Simulation summary

Compound & Symmetry & System & Theory & Remark & Result \\
\hline
NH2N on Rh(100) & - & - & r2SCAN+rVV10//rev-vdW-DF2 & the same calculation in rev-vdW-DF2 missed its lab check & formation energy referenced to gas-phase NH3 and H2 0.93 eV \\
isolated manganese adatom on the (110) surface of tungsten subjected to 1.5% tensile biaxial strain & - & - & RPBE & not checked against measurements & hopping barrier along the easiest diffusion direction 0.338 eV \\
amorphous In-Zn oxide (In:Zn = 5:1) & - & O atom (neighbours In at 2.07 Å (which has 6 O), In at 2.07 Å (6 O), In at 2.15 Å (6 O)), defect-free, quenched sample 2, 1 eV broadening, energy scale calibrated to ZnO's measured peak & LAK with a full core hole on r2SCAN geometries & not checked against measurements; a learned potential made the glass & absolute height of the 1st of 4 peaks in the oxygen K-edge absorption spectrum 1.20 Mb; O K-edge XAS peak cross-section (peak 2 of 4) 0.62 Mb; oxygen K-edge X-ray absorption cross section at peak 3 of 4 0.50 Mb; cross section at the 4th of 4 maxima in the O K-edge XANES 0.38 Mb \\
hydroxylated α-Al2O3(0001), with 15.3 bridging OH per nm² & - & reaction O-Al(NMe2)2* + H2O → O-Al(NMe2)(OH)* + HNMe2 (co-reactant's ligand exchange; following O-H* + Al(NMe2)3 → O-Al(NMe2)2* + HNMe2; the grafted Al is bonded to one O and one OH of the surface), 1.37 nm² cell & HSE06-D3(BJ)//r2SCAN+rVV10 & r2SCAN+rVV10 missed its lab check on barriers & energy barrier from an intermediate 0.40 eV; E(TS) − E(separated reactants) -0.32 eV; reverse activation energy relative to the adsorbed products 0.93 eV; overall activation energy (maximum energy increase from any state to any later state, including desorption) 0.72 eV \\
interstitial Cl in non-crystalline In-Ga oxide of metal ratio In:Ga = 1:5 & - & charge -1, as a chloride ion, with Cl bonded to In at 2.58 Å, Ga at 2.65 Å & r2SCAN meta-GGA & a learned potential made the glass & largest harmonic vibrational wavenumber with only the defect atoms free to move 252 cm^-1; Bader charge q_Bader of that Cl -0.69 e \\
4H-silicon carbide & - & Vac_C–S_C pair, hexagonal–hexagonal C site pair, spin magnetic moment per defect of 1 μB at charge +1 and 0 μB at charge 0 & HISS + one-dimensional multiphonon theory with HSE06 coupling & other routes probably dominate; such values missed their lab check badly, and real capture can be far faster & σ_n (direct multiphonon, 300 K, q = +1) 3.7e-18 cm²; σ_p (direct multiphonon, 300 K, q = 0) 6.6e-22 cm² \\
amorphous Ga-Zn-O with Ga:Zn = 1:1 & - & O atom (bonded to 2 Ga and 1 Zn at 1.81 to 1.97 Å), pristine, quenched model 3 & LAK on r2SCAN geometries & such values missed their lab check; a learned potential made the glass & ¹⁷O C_Q 5.02 MHz \\
Ru & P63/mmc & in shear on (10-11) along [-12-10], other stresses relaxed & r2SCAN meta-GGA & - & strain perpendicular to the slip plane at a shear strain of 1.4% 0.0 %; strain perpendicular to the slip plane at a shear strain of 3.5% 0.1 %; strain perpendicular to the slip plane at a shear strain of 7% 0.4 %; strain perpendicular to the slip plane at a shear strain of 10.5% 0.8 % \\
α-cristobalite SiO2(101) with 4.9 Q³ silanols/nm² & - & surface O atom (bonded to H and Si, and to Fe of the adsorbate; level with the adsorbate-free surface's top heavy atom) beside the adsorbed product of the step O-H* + Fe(iPr-amd)2 → O-Fe(iPr-amd)* + HiPr-amd (iPr-amd = N,N'-diisopropylacetamidinato), areal coverage of 0.61 per square nanometer & r2SCAN on r2SCAN+rVV10 geometries & the product may have lower forms & Bader effective charge of oxygen in the ground state -1.48 e \\
aqueous GaF2(H2O)-OGa(OH)2(H2O) + H3PO4 reaction (Ga–O cleavage, Ga2O3 cluster model) & - & 3 added explicit waters, c(etchant) = 1 mol/L, via initial addition of the new group to the metal & ωB97M-V/SMD//B3LYP-D4 & this method missed its lab check; the metal has fewer neighbors than in many solids, so may react far more easily than its film; the metal may hold too few waters; ωB97M-V's barriers on metals are below measured ones; forms with a further bridge, which can be much lower, were left out & gas-phase ΔE_el part of the activation Gibbs energy at 25 °C 34.8 kJ mol⁻¹; continuum solvation component of the Gibbs free energy barrier at 25 °C -5.1 kJ mol⁻¹; ΔZPE‡ at 25 °C -1.9 kJ mol⁻¹; thermal enthalpy contribution to the Gibbs free energy of activation at 25 °C -3.4 kJ mol⁻¹ \\
MoP & P-6m2 & free-standing 1.12 nm thick (10-10) film, 8 atomic layers, unlike faces with the top one P-terminated, with 9.7 O atoms/nm² adsorbed in an ordered layer on the top face, 300 K, current along [0001] & r2SCAN meta-GGA & not checked against measurements & ballistic conductance per unit width 6.54 G₀/nm; conductance per unit cross-section in the ballistic limit 0.452 ×10¹⁵ S/m²; ratio of ballistic conductance per cross-sectional area to that of the bulk 0.615; conductivity relative to bulk at the same constant relaxation time 0.326; fraction of the adsorbate-free film's ballistic conductance along the same lattice direction 0.811 \\
reaction Al(CH3)3* → Al(CH3)2* + CH3* on Al-terminated RuAl(100) precovered with 2.5 (EtCp) per nm² & - & 1.61 nm² surface supercell & r2SCAN+rVV10//rev-vdW-DF2 & the same calculation in rev-vdW-DF2 missed its lab check on clean surfaces' barriers; the barrier may be far too high, as the path may not begin at the reactant's lowest pose; the saddle has no imaginary mode on a rigid slab; the layer rearranges into a higher form than its reference, and a lower one may exist; the search may have missed a lower arrangement of the layer & activation energy from the adsorbed reactant 0.81 eV \\
Ti5Si3 & P63/mcm & N trapped at a vacancy of Si, N next to 4 Ti & r2SCAN+rVV10 on rescaled r2SCAN geometries & not checked against measurements; a site further from the vacancy may bind it more & interstitial N–vacancy binding energy without zero-point correction (positive = attractive) -0.92 eV; E_b(N–vacancy) for interstitial N (positive = bound, incl. r²SCAN ZPE) -0.89 eV \\
a Ge dangling bond (backed by two Si and one Ge) near the interface of SiO2 on relaxed Si0.25Ge0.75(001) & - & 0.9 Å into the Si0.25Ge0.75 from interface 1, total charge 0, reaction: Ge• + HCl → Ge-Cl + H & RPBE & one path at one site in one model; not checked against measurements & reaction energy for infinitely separated reactants and products 1.63 eV \\
AuAl2 & Fm-3m & free-standing 0.35 nm thick (111) film, 3 atomic layers, both faces Al-terminated and cut 0.87 Å above the next Au layer & r2SCAN meta-GGA & not checked against measurements & energy per atom relative to the bulk crystal at 0 K 0.627 eV atom⁻¹; effective surface energy γ_eff at 0 K (excess energy per nominal area) 0.97 J m⁻² \\
hydroxylated (0001) surface of hexagonal La2O3 with 10.0 OH groups per nm² & - & surface O atom (bonded to H and 2 La; accepting an H bond from O; level with the adsorbate-free surface's top heavy atom) beside the adsorbed product of the step O-H* + O-AlEt2* → (O)2AlEt* + C2H6 (earlier: AlEt3 monomer binds at O-H and loses Et as C2H6), areal coverage of 0.83 per square nanometer & HSE06 ΔSCF on r2SCAN+rVV10 geometries & its lab check passed, but had no case like this; one of several forms of this termination; the surface is metastable, as it has a lower form; the product may have lower forms; a little less sure, as it converged slowly & O 1s core-level binding energy (CLBE, from the surface's pre-adsorption vacuum level, aligned to one measured peak) 534.20 eV \\
bare Ti(0001) & - & etch step CH3Cl(g) → CH3 (on 3 Ti) + Cl (on 3 Ti) (CH3Cl breaking its C-Cl bond), 1.19 nm² cell & r2SCAN+rVV10 & r2SCAN+rVV10's magnetism here may be an artefact; the saddle may be that of another motion & interatomic Cl-C distance in the activated complex (bond cleaved by the reaction) 1.84 Å; ν_imag of the transition state (lower bound) 33 cm^-1 \\
amorphous oxide with a metal composition of In:Ga:Zn = 2:2:1 & - & O atom (of a hydroxyl; neighbours Zn at 1.99 Å (which has 4 O), In at 2.15 Å (6 O); H at 0.986 Å; 0.99 Å from the defect) at interstitial H (charge +1; as a hydroxyl; nearest metals Zn at 2.3 Å, Zn at 2.5 Å, In at 2.7 Å, Ga at 2.9 Å and Ga at 3.0 Å), convolved with a 1 eV broadening function, energies calibrated on the observed peak of ZnO & LAK with a full core hole on r2SCAN geometries & not checked against measurements; a learned potential made the glass; includes a lasting rearrangement of the glass & absolute height of the 1st of 2 peaks in the oxygen K-edge absorption spectrum 1.04 Mb; O K-edge XAS peak cross-section (peak 2 of 2) 1.42 Mb \\
amorphous oxide with a metal composition of In:Ga:Zn = 3:1:1 & - & Zn atom (with a share of the trapped electrons; neighbours O at 1.94, 2.10 and 2.41 Å; nearest metal Ga at 2.43 Å; 2.78 Å from the defect) at interstitial H (charge -1; as a hydroxyl; nearest metals In at 2.6 Å, Zn at 2.8 Å, In at 2.8 Å, In at 2.9 Å and In at 3.0 Å) & r2SCAN meta-GGA & a learned potential made the glass; it may ionize in a larger cell; metals trap two of the electrons, and in HSE06 such forms are almost never as stable as charge +1; includes a lasting rearrangement of the glass & increase in s-electron count within the atomic sphere relative to the same atom without the defect 0.11 \\
reaction Cu(hfac)2* + H* → Cu(hfac)* + Hhfac* on Al/Cu-terminated θ-CuAl2(101) & - & Hhfac: hexafluoroacetylacetone (enol), hfac: hexafluoroacetylacetonate & harmonic transition-state theory on RPBE//rev-vdW-DF2 & the barrier may be far too high, as the path may not begin at the reactant's lowest pose; only an estimate, as no saddle converged & log10 k_b (s⁻¹ per site, unit coverages) at 300 °C 2.1 \\
reaction AlH(N(CH3)2)* → Al(N(CH3)2)* + H* on Al/Cu-terminated η2-CuAl(001) (axes b < c < a) & - & - & r2SCAN+rVV10//rev-vdW-DF2 & this method puts whole depositions too far uphill & reaction energy for separately adsorbed reactants and products 0.29 eV \\
SiH3 adsorbed on the CH3O-precovered Si-terminated NbSi2(10-12) surface (7.8 CH3O/nm²) & - & 1.53 nm² surface supercell & RPBE//rev-vdW-DF2 & the same calculation in rev-vdW-DF2 missed its lab check on clean surfaces; the surface itself rearranges; the layer rearranges into a higher form than its reference, and a lower one may exist & formation energy referenced to gas-phase SiH4 and H2 0.86 eV; coverage-induced change in adsorption energy from the clean surface (positive if weaker) 1.27 eV \\
sphalerite-structure AlN:(Ca,Sn) with 8.33 at.% Ca and 8.33 at.% Sn relative to all cations & - & cell and ions relaxed to zero stress, single Al40Ca4Sn4N48 SQS cell & DFT-LDA & the same calculation in HSE06 missed its lab check & computed band gap (counting any defect levels) 1.93 eV \\
Si(111), with one H on each top Si atom & - & etch step (*Si)SiI3 + I(g) → *Si• + SiI4(g) (I• breaking the last Si-Si back bond; once the site has reacted with 2 HI), 1.15 nm² cell & HSE06-D3(BJ)//r2SCAN+rVV10 & this method missed its lab check on barriers; its electronic state is in doubt; other bonds change too; semilocal DFT tends to lower or remove radicals' barriers; the path was followed in a higher electronic state; without the halogen atom's spin-orbit coupling & energy of the TS referenced to the separated reactants 0.63 eV \\
aqueous-phase rupture of the Ge–H bond of GeH3-H by the OH⁻ anion, with the N(CH3)4⁺ cation & - & reactants plus 3 explicit H2O, preformed etchant complex conc. 1 M, associative mechanism & ωB97M-V/C-PCM//B3LYP-D4 & this method missed its lab check; no saddle was found, so a constrained structure stands in for it & Gibbs energy of the Ge–H cleavage transition state (TS2) at 25 °C measured from the reactants at infinite separation 109.2 kJ mol⁻¹ \\
hafnon (hafnium silicate) & - & N_O–N_O pair, charge +1, spin 1/2, about C1 symmetry, nucleus: Hf with 7 O at 2.09 to 2.28 Å and 1 N at 2.39 Å, 3.27 Å from the atom with the most spin & DD-PBE0 on HSE06 geometries & a lower, rearranged state exists; the isotropic part lacks core polarization & isotropic hyperfine coupling constant of ¹⁷⁷Hf 42.7 MHz; axial part (A∥ − A_iso)/2 of the ¹⁷⁷Hf hyperfine tensor 5.17 MHz \\
amorphous In-Ga-O with In:Ga = 1:2 & - & In atom (neighbours O at 2.07, 2.07, 2.11, 2.12 and 2.42 Å; nearest metal Ga at 3.16 Å; 4.35 Å from the defect) at an O vacancy with one H 2.4 Å away (charge 0; as H on metal; the missing O was bonded to 2 In and 1 Ga; the metals nearest to the vacant site are Ga at 1.7 Å, In at 2.0 Å, In at 2.6 Å, In at 3.1 Å and Ga at 3.5 Å) & LAK on r2SCAN geometries & a learned potential made the glass; this form is never the stable one in HSE06 & atomic s spin population ρ_s in the PAW sphere 0.002 electrons; spin-up minus spin-down p occupancy of the atom's PAW sphere 0.001 electrons; n_d↑ − n_d↓ in the atom's PAW sphere 0.000 electrons \\
amorphous oxide with a metal composition of In:Ga:Zn = 1:2:1 & - & O atom (of a hydroxyl; neighbours Ga at 1.84 Å (which has 4 O), In at 2.11 Å (6 O); H at 1.002 Å; 1.0 Å from the defect) at an O vacancy holding two H (charge +2; as one H on metal and a hydroxyl; the missing O was bonded to 1 In, 1 Ga and 1 Zn; nearest metals Zn at 1.9 Å, Ga at 2.1 Å, In at 2.9 Å, Ga at 3.3 Å and Ga at 3.3 Å) & LAK ΔSCF on r2SCAN geometries & a learned potential made the glass; without the cell's charged background, about 0.2 eV higher per unit of positive charge & O 1s XPS binding energy shift vs. the mean over O atoms in the defect-free film 1.48 eV \\
H_i near the o-Hf0.5Zr0.5O2(100)/a-Al2O3 interface & - & o-Hf0.5Zr0.5O2, d = 6.5 Å from interface 1, coordinated by 1 O for q = +1 and by 1 Hf + 1 Zr for q = -1 & r2SCAN meta-GGA & one site in one model; its depth differs with its charge; the same calculation in HSE06 missed its lab check & (+1/-1) charge transition level above the VBM of orthorhombic Hf0.5Zr0.5O2 3.21 eV \\
pristine AlN(10-10) surface & - & reaction H2 → H* + H* (dissociative adsorption), surface cell area 0.93 nm² & ωB97M-V//r2SCAN+rVV10 & r2SCAN+rVV10 missed its lab check on barriers & E_a from the adsorbed state 0.12 eV; apparent barrier referenced to separated reactants -0.15 eV; activation energy of the reverse reaction 1.25 eV \\
bare Al(111) & - & ordered monolayer of the amine C6H7N (R-NH2 → RNH2*, R = phenyl), 4.15 molecules per nm², 2 per cell & r2SCAN+rVV10 on rev-vdW-DF2 geometries & not checked against measurements; a thicker slab binds a little more weakly; not every molecule is bonded to the surface & per-molecule reaction energy ΔE_r (from the uncoated surface and gaseous reactant, ΔE_r < 0 favorable) -0.91 eV \\
interfacial diffusion of N at the Ir(111)/TaN(0001) coincidence interface with Ta-terminated WC-type TaN & - & coincidence-site match of 16:13 surface cells, θ = 13.9°, TaN strain 2.7%, 2.7% & r2SCAN meta-GGA & this method missed its lab check; an idealized interface & Q ∥ [-101] (incl. any defect formation) 1.86 eV; Q ∥ [1-21] (incl. any defect formation) 1.86 eV; activation energy in the easiest direction minus the bulk value -0.40 eV; activation energy in the easiest direction minus the bulk value, plus the segregation energy -3.49 eV \\